crystal; case; theory; result
gaseous LaCl2(NiPr2)⁻; doublet, anion of: dichloro(diisopropylamido)lanthanum; ωB97X-D3(BJ); "q_Hirshfeld(La) 0.24 e; Hirshfeld atomic charge of each Cl -0.43 e; HPA charge on N(iPr)₂ -0.39 e; Hirshfeld ρs(La) 0.88; Hirshfeld ρs per Cl atom 0.01; Hirshfeld spin population on the N(iPr)2 ligand 0.09"
gaseous La(NMe2)2(OH); name: bis(dimethylamido)(hydroxo)lanthanum; ωB97X-D3(BJ); "q_Hirshfeld(La) 0.94 e; min. Hirshfeld charge, single NMe2 ligand -0.29 e; max q_Hirshfeld(NMe2 ligand) -0.28 e; Hirshfeld (stockholder) charge of coordinated OH -0.37 e"
gaseous LaEt2(NH2)⁺; doublet, cation of: amidodiethyllanthanum; ωB97X-D3(BJ); "q_Hirshfeld(La) 0.98 e; least positive Hirshfeld charge on one ethyl ligand -0.09 e; most positive Hirshfeld charge on one ethyl ligand 0.32 e; amido ligand charge (Hirshfeld) -0.21 e; Hirshfeld ρs(La) 0.11; lowest Hirshfeld spin population on one ethyl ligand 0.01"
gaseous La(NH2)(NMe2)2; name: amidobis(dimethylamido)lanthanum; ωB97X-D3(BJ); "q_Hirshfeld(La) 0.90 e; amido ligand charge (Hirshfeld) -0.33 e; Hirshfeld charge q(NMe2) of each dimethylamido ligand -0.28 e"